Simulation summary

[PBEsol ΔSCF on r2SCAN+rVV10 geometries] dehydrated a-SiO₂ (strained, exposed Si sites, 1.4 free OH nm⁻²), C atom (bonded to 3 H, and to Si of the surface) of intact adsorbed AlMe3, adsorbed at an areal density of 0.69/nm² (remark: not checked against measurements; one small patch, and a learned potential made the glass; the surface is metastable, as it has a lower form; partly dissociated, with a bond stretched by over 18%; at best metastable, as a reacted form is lower): C 1s BE shift from the vapor-phase AlMe3 value for C with bonds to 3 H and Al = 1.00 eV
[PBEsol ΔSCF on r2SCAN+rVV10 geometries] hydroxyl-covered monoclinic HfO₂(-111) with OH densities of 2.3 nm⁻² (terminal) and 2.3 nm⁻² (bridging), C atom (in CH3O; bonded to 3 H and O) of reacted SiMe3(OMe) (split into C3H9Si (on O) and CH3O (on Hf)), adsorbed at an areal density of 0.76/nm² (remark: not checked against measurements; other products may be lower): core-level C 1s binding-energy shift (relative to C bonded to 3 H and O in gaseous SiMe3(OMe)) = -0.98 eV